Calculated properties

Within ωB97M-V//ωB97X-D3(BJ), SeI⁻(g) → Se⁻(g) + I(g) (remark: not checked against measurements) is found to have a D(0 K) of 2.32 eV.

Within HSE06 (partly with r2SCAN force constants) + T-matrix and Boltzmann transport, Zn on Al's site in alpha-Al2O3 in R-3c (charge -1, no free-carrier scattering, 1e20 defects/cm³, 300 K, relaxation-time approximation) (remark: the same calculation in r2SCAN missed its lab check on dopants that give free carriers; the defect's scattering is probably a little low) is found to have a phonon frequency f_50 at 50% of the accumulated κ_ph of 4.2 THz and a phonon mean free path at 50% cumulative thermal conductivity of 45 nm.

Within rev-vdW-DF2, Ir2 supported on Si(100)-2×1 saturated with OH and H (one of each per dimer, all OH on the same side of the row) (lowest form found, including any reaction with the surface) (remark: the same calculation in r2SCAN+rVV10 missed its lab check; an atom lies within the surface; it reacts with the surface, and a lower structure may well be missing) is found to have an E_b = [n E_adatom/slab − E_cluster/slab − (n − 1) E_slab]/n of 0.42 eV, an energy per metal atom referenced to the bulk phase of the metal of 1.12 eV and a cohesive energy per atom of the adsorbed cluster, including its bonding to the surface, vs. free atoms (positive = bound) of 6.59 eV.

the aqueous equilibrium [TeCl2(OH)2(H2O)] + Cl⁻ + H⁺ ⇌ [TeCl3(OH)(H2O)] + H2O was studied in ωB97M-V/C-PCM//B3LYP-D4 with no outer waters and a literature proton hydration energy (remark: not checked against measurements, and ωB97M-V/SMD's mean absolute error on binding constants is 8.1 log units), where its log K at 25 °C equals -3.5.

Within harmonic transition-state theory on optB88-vdW//rev-vdW-DF2, the reaction IrCp(CO)2* + O* → IrCp(CO)* + CO2* on Ir(211) (remark: the same calculation in rev-vdW-DF2 missed its lab check on barriers; a pose with a barely broken bond is lower; a lower path, on which other bonds change too, may exist; only an estimate, as no saddle converged) is found to have a log10 of the forward reaction rate per site in s⁻¹ at unit coverages and 200 °C of -7.3, a log10 of the forward reaction rate per site in s⁻¹ at unit coverages and 300 °C of -3.8 and a log10 of the forward reaction rate per site in s⁻¹ at unit coverages and 400 °C of -1.4.

The reaction Hf-O-H* + Sn(NMe2)4 → Hf-O-Sn(NMe2)3* + HNMe2 (next cycle's ligand exchange; following O-H* + HfCl4 → O-HfCl3* + HCl and then O-HfCl3* + H2O → O-HfCl2(OH)* + HCl and then O-HfCl2(OH)* + H2O → O-HfCl(OH)2* + HCl and then O-HfCl(OH)2* + H2O → O-Hf(OH)3* + HCl; the grafted Hf is bonded to one O and one OH of the surface) on hydroxylated α-cristobalite SiO2(101) with 4.9 single silanols per nm² (1.63 nm² cell) was studied in r2SCAN+rVV10, where its transition-state interatomic distance of the H–N bond made in the reaction equals 1.29 angstrom, its transition-state interatomic distance of the Sn–O bond made in the reaction equals 3.31 angstrom, its d(O–H) at the TS (bond cleaved) equals 1.20 angstrom, its d(Sn–N) at the TS (bond cleaved) equals 2.14 angstrom and its lower bound on the imaginary vibrational wavenumber of the transition state equals 547 cm^-1.

Within r2SCAN-D4//ωB97X-D3(BJ), the gas-phase ion-pair formation e⁻ + tBuCHO → CH3C(CH2)(CH3)CHO⁺ (rearranged) + H⁻ + e⁻ (parent molecule: 2,2-dimethylpropanal) (remark: not checked against measurements) is found to have a 0 K thermochemical threshold energy of 10.05 eV.

Within r2SCAN+rVV10 on rescaled rev-vdW-DF2 geometries, S in place of one Si atom 1.5 Å below the Si-terminated IrSi(011) surface (axes b < a < c, S relaxes off the site) (remark: the same calculation in rev-vdW-DF2 missed its lab check on pure metals) is found to have a ΔE for host + H2S(g) → host with S replacing one Si + H2(g) + Si(s) of 1.40 eV.